Computed values

platinum (Pt) in Fm-3m, vacancy-trapped helium, He coordinated by 12 Pt; r2SCAN (remark: run without spin, though r2SCAN would give the crystal moments); minimum He-Pt distance 2.75 Å; off-centre distance of helium from the closest ideal platinum site (vacated) 0.00 Å